| formula | symmetry | case | method | remark | result |
|---|---|---|---|---|---|
| B solute at the Cu Σ5(210)[001] STGB (fcc) | - | interstitial, 3.5 solute atoms per nm² | r²SCAN | - | nearest-neighbour B–Cu spacing (minimum) 2.10 Å; boron solute charge by Bader partitioning -0.37 e; dilation normal to the GB plane relative to the clean GB 0.17 Å |
| rutile-type TiO<sub>2</sub> with 3 Ce substituted for Ti per 8 formula units | - | one quasi-random cell, stress-free, space group C2, the ideal rutile cell's axes a ≤ b | PBEsol on r2SCAN+rVV10 geometries | not checked against measurements | ⟨Z*<sub>aa</sub>⟩ of O -2.62 e; site-averaged b-axis Born effective charge of oxygen -2.62 e; average c-axis Born charge of oxygen -3.42 e |
| interstitial O in amorphous In-Ga-Zn oxide (In:Ga:Zn = 3:1:1) | - | at a site where it rests at charge 0 as a peroxide ion, with O bonded to Zn at 2.01 Å, Zn at 2.01 Å, Zn at 2.09 Å, and O bonded to Zn at 1.95 Å, In at 2.42 Å, Zn at 2.46 Å, Fermi level at the conduction band minimum, against ½O2 | HSE06 | a learned potential made the glass; not checked against measurements, and a related check on crystals missed; a single hole may be bound too weakly; one site in one model | formation energy at charge -1 0.73 eV |
| gas-phase dissociation MoO2(NMe2)2⁺ → MoO2(NMe2)⁺ + NMe2 | - | - | ωB97M-V//ωB97X-D3(BJ) | not checked against measurements | dissociation energy at 0 K 3.38 eV |
| hydroxylated low-cristobalite SiO<sub>2</sub>(101) with 4.9 non-geminal silanols per nm², after 4.9 HCl per nm² have adsorbed | - | removal of one surface atom as H2O(g), 1.63 nm² cell | r2SCAN+rVV10 | not checked against measurements; an upper bound | E<sub>removal</sub> (easiest site found, any ligands from the surface) 0.97 eV |
| P segregant at the coincidence interface between Ir(111) and β-Si<sub>3</sub>N<sub>4</sub>(0001) | - | most stable site, one solute atom per 1.60 nm², matched at 25:3 surface cells, rotated by 30°, Si3N4 strained by 3.2% and 3.2% | r²SCAN | an idealized interface, with no sites tried inside the Si3N4 | closest P-Ir separation at the solute atom 2.24 Å; closest P-Si separation at the solute atom 2.60 Å; closest P-N separation at the solute atom 2.75 Å; atoms-in-molecules (AIM) charge of the P solute atom 0.22 e; Hirshfeld magnetic moment of the P solute 0.00 μ_B; Voronoi volume V<sub>V</sub> of solute P 15.0 Å3 |
| ZrO<sub>2</sub>/SiO<sub>2</sub> gate stack on Si(001) | - | model's 24 O atoms bonded to two Si in the amorphous SiO2 on the channel's upper face in a stack | PBEsol on HSE06 geometries | atoms' shifts narrowly missed their lab check; one small model of the interface | mean O 1s binding energy shift in the initial-state approximation with respect to the average line position within the amorphous SiO<sub>2</sub> on top of the channel -0.01 eV; minimum O 1s core-level binding-energy shift (initial-state approximation, referenced to the mean inside the amorphous SiO<sub>2</sub> layer on the upper face of the channel) -0.22 eV; max. initial-state O 1s BE shift vs. the mean line inside a-SiO<sub>2</sub> on the channel's top face 0.37 eV |
| ZrSiO4 | I41/amd | vacancy of O, charge -1, spin 1/2, about Cs symmetry, nucleus: Zr with 7 O at 2.21 to 2.37 Å, with the most spin | PBEsol on HSE06 geometries | - | net spin within the atom's Voronoi cell 0.485 electrons |
| transition state in the aqueous oxidation of the Ge-H bond of GeH2(GeH3)-H (a cluster model of germanium) by H2O2 | - | 3 further explicit waters, etchant at 1 mol/L, one-step oxidation; at this point: Ge-O forms, H-O forms, Ge-H breaks, O-O breaks and 4 H transfers | B3LYP-D4/C-PCM | - | distance between the central Ge and the leaving H 1.673 Å; magnitude of the unstable-mode frequency 858 cm⁻¹; forming Ge–O bond distance 2.946 Å; ∠(incoming group···central atom–leaving group) 8 degrees |
| the product complex of the gas-phase ligand exchange Ir(acac)(CO)2 + AlH3 → IrH(CO)2 + AlH2(acac) | - | singlet; acac: acetylacetonate | ωB97M-V//ωB97X-D3(BJ) | not checked against measurements | H − H(separated reactants) at 298 K -142.8 kJ mol⁻¹ |
| dissociative attachment process e + CrOBr<sub>2</sub> → O⁻ + CrBr<sub>2</sub> in the gas phase | - | - | PBE0-D3(BJ)//ωB97X-D3(BJ) | not checked against measurements | thermochemical threshold at 0 K 3.05 eV |
| Rh | - | diffusion of rhodium-site aluminum via rhodium vacancies, path: the lowest for long-range travel | RPBE | a rival form or path lies close; the same calculation in PBEsol missed its lab check | lowest principal component of the activation elastic dipole tensor, transition state minus the orientation average of the ground state (positive if the crystal expands) 0.2 eV; middle eigenvalue of ΔP = P<sub>saddle</sub> − ⟨P<sub>ground</sub> state⟩, with ⟨ ⟩ the average over orientations (positive for lattice expansion) 0.2 eV; ΔP<sub>max</sub>, largest principal elastic dipole of the transition state after subtracting the orientation-averaged ground-state dipole (positive for dilatation of the crystal) 9.9 eV |
| Al<sub>3</sub>Sc | Pm-3m, cubic | N atoms dispersed at random in the lattice interstices, 5.8 per 100 lattice sites, atoms at rest, averaged over directions | r2SCAN + Kubo-Greenwood on PBEsol geometries | not checked against measurements | residual resistivity ρ<sub>0</sub> 75.1 micro-ohm cm; ratio of residual resistivity ρ<sub>0</sub> to defect content 13 μΩ cm per % of sites |
| gadolinium-doped tetragonal ZrO<sub>2</sub> (space group P42/nmc) with Gd on 6.25% of its cation sites and compensating vacancies on 1.56% of its O sites | - | stress-free, one quasi-random Zr30Gd2O63 cell | r2SCAN+rVV10 | - | cell volume normalised by the number of cation sites 33.81 Å3 |
| AlN | - | V<sub>N</sub>, charge -2, spin 1/2, about Cs symmetry, nucleus: Al with 3 N at 1.95 to 1.96 Å, 2.69 Å from the atom with the most spin, mean of 2 alike | DD-PBE0 on HSE06 geometries | the isotropic part lacks core polarization | ²⁷Al Fermi contact coupling A<sub>iso</sub> 315 MHz; ²⁷Al anisotropic hyperfine constant b (A∥ = a + 2b) 20.1 MHz |
| gaseous TaClBr4⁻ | - | doublet, anion of: tetrabromochlorotantalum | ωB97X-D3(BJ) | - | min. Hirshfeld spin on one Br atom 0.04; maximum Hirshfeld N<sub>α</sub> − N<sub>β</sub> on one Br atom 0.06 |
| Mo<sub>2</sub>CoB<sub>2</sub> | Immm, orthorhombic | (010) top surface, current along [100], single crystal with fully diffuse surfaces | r2SCAN + a Boltzmann size-effect model | not checked against measurements; its bulk resistivity comes from a calculation that missed its lab check | thin-film resistivity at 295 K and 5 nm thickness 32.2 micro-ohm cm; thin-film resistivity at 295 K and 10 nm thickness 26.2 micro-ohm cm; thin-film resistivity at 295 K and 20 nm thickness 23.2 micro-ohm cm |
| amorphous indium-gallium oxide (3:1 In:Ga) | - | O atom (bonded to 3 In at 2.07 to 2.11 Å), defect-free, quenched sample 4 | HSE06 on r2SCAN geometries | such values missed their lab check; a learned potential made the glass | NQCC C_Q for ¹⁷O 5.65 MHz |
| the reaction CH3N(CH2)CH2CH2N(CH3)CH3* → CH3N(CH3)CH2CH2NCH3* + CH2* on Ni/Si-terminated NiSi(111) | - | - | rev-vdW-DF2 | not checked against measurements | reaction energy for separately adsorbed reactants and products -0.89 eV |
| near-interface oxygen vacancy in a-Al<sub>2</sub>O<sub>3</sub>/a-SiO<sub>2</sub> | - | 4.5 Å into the amorphous SiO2 from interface 2, at a site bonded to 2 Si | r²SCAN | one site in one model; a metastable level in HSE06; not converged with the cell's size; the same calculation in HSE06 missed its lab check | ε(+2/+1) − E<sub>VBM</sub>, a-Al<sub>2</sub>O<sub>3</sub> 2.12 eV |
| hydrogen-covered silicon (001)-2×1 surface containing nonrebonded SB steps | - | reaction H* + H* → H2(g) (recombinative desorption) at two neighbouring atoms of a step's edge (Si-H and Ge-H), 4.73 nm² cell | transition-state theory on rev-vdW-DF2//r2SCAN+rVV10 | r2SCAN+rVV10 missed its lab check on barriers; a spin crossing wasn't calculated; a state with two lone dangling bonds may have a lower, spin-polarized form | log10(k/s⁻¹) at 400 °C 0.1; log10(k/s⁻¹) at 600 °C 3.4; log10(k/s⁻¹) at 800 °C 5.4; log10(k/s⁻¹) at 1000 °C 6.9 |
| ZnO | - | Sb<sub>Zn</sub> | DD-RSH-CAM | a charge may not be stable | no-phonon line energy for hole trapping by the defect in charge state +2 2.33 eV; lattice relaxation energy for hole capture by the +2 charge state 0.99 eV; average phonon energy ⟨ħω⟩ for hole trapping at a defect of charge +2 74 meV; Huang–Rhys factor (lower bound) for hole capture in the +2 charge state 13.3; classical barrier ΔE<sub>b</sub> for non-radiative hole capture in the +2 charge state 0.45 eV; peak photon energy emitted if hole capture by the +2 charge state is radiative 1.34 eV |
| dissociative electron capture by LiCl yielding Li⁻ + Cl in the gas phase | - | - | PBE0-D3(BJ)//ωB97X-D3(BJ) | not checked against measurements | thermochemical threshold at 0 K 4.13 eV |
| amorphous gallium-zinc oxide (1:1 Ga:Zn) | - | O atom (bonded to 1 Ga and 3 Zn; 3.80 Å from the defect) at an O vacancy (charge +2; the missing O was bonded to 1 Ga and 3 Zn; nearest metals Ga at 2.5 Å, Zn at 2.6 Å, Zn at 2.7 Å, Zn at 2.8 Å and Ga at 3.6 Å) | r²SCAN | such values missed their lab check; a learned potential made the glass; includes a lasting rearrangement of the glass | NQCC C_Q for ¹⁷O 4.22 MHz; η (EFG) 0.87 |
| an isolated pair of neutral Co and In atoms | - | lowest electronic state found | scalar-relativistic r2SCAN | - | excitation energy from the lowest to the next electron configuration found at 0.9 Å 0.32 eV; excitation energy from the lowest to the next electron configuration found at 1 Å 0.56 eV; excitation energy from the lowest to the next electron configuration found at 1.1 Å 0.17 eV; excitation energy from the lowest to the next electron configuration found at 1.2 Å 0.01 eV; excitation energy from the lowest to the next electron configuration found at 1.3 Å 0.50 eV; excitation energy from the lowest to the next electron configuration found at 1.4 Å 0.37 eV |
| RuSi | Pm-3m, cubic | 0.2 at.% excess Si | RPBE + transition-state theory with r2SCAN vibrations | the same calculation in r2SCAN missed its lab check on diffusion in compounds; a lower path may exist | E<sub>a</sub> of the formula-unit net-transport diffusivity (not tracer) at 300 °C 3.70 eV; lg(D/(cm²/s)) for net, non-tracer transport of entire formula units, T = 100 °C -48.7; lg(D/(cm²/s)) for net, non-tracer transport of entire formula units, T = 300 °C -31.3; lg(D/(cm²/s)) for net, non-tracer transport of entire formula units, T = 400 °C -26.4 |
| free pair of neutral silicon and cesium atoms | - | lowest electronic state found, classical scattering by the repulsive part of the potential, Si striking Cs at rest, by laboratory energy | scalar-relativistic r2SCAN | not checked against measurements | S<sub>n</sub> at 121 eV 164 eV Å²; S<sub>n</sub> at 363 eV 277 eV Å²; S<sub>n</sub> at 1211 eV 452 eV Å²; S<sub>n</sub> at 3634 eV 637 eV Å² |
| amorphous HfO<sub>2</sub> with 6.7×10¹⁴ OH/cm² | - | reaction OH* + PhPO3H2 → C6H6O3P* + H2O (PhPO3H2 = phenylphosphonic acid), 1.19 nm² cell | rev-vdW-DF2//r2SCAN+rVV10 | not checked against measurements; one patch of a glass that a learned potential made | energy of the adsorbed products relative to the separated reactants -1.90 eV; ΔE, separated reactants → separated products, annealed surface -0.91 eV |
| α-PbO2-type TiO2 with 2 P for Ti and 2 N for O in 8 formula units | - | lowest arrangement found, stress-free | HSE06 on r2SCAN+rVV10 geometries | the same calculation in r2SCAN+rVV10 missed its lab check; the rutile cell is partly reconstructed; the α-PbO2-type cell is probably only metastable; these methods wrongly put other TiO2 phases below rutile; the α-PbO2-type cell's phonons weren't tested | E − E<sub>rutile</sub> 14.9 meV per formula unit |
| isolated C adatom on an unsupported 1T-HfS<sub>2</sub> monolayer | - | - | rev-vdW-DF2 | the same atoms are lower as another defect; not checked against measurements | formation energy when neutral (from graphite) 4.15 eV |
| interstitial K in a-SiCN:H with 21 at.% H | - | charge +1, mean over cells' lowest sites | r²SCAN | the glass is a bond-switching model; the guest binds to a flaw of the glass in some cells | q<sub>Bader</sub>(K) 0.85 e; M<sub>tot</sub> 0 μ_B |
| otherwise H-passivated (110) surface of Si | - | band of the bend of SiH bonded to Ge and two Si (mixed with the bend of SiH bonded to three Si; 3 modes per cell) at the reacting site before the step SiH2Cl2(g) → SiHCl2* + H* (at two bonded surface atoms (bare Ge and bare Ge)), 1.3 nm² cell | r2SCAN+rVV10 | - | contrib. of named motion to band 60 % |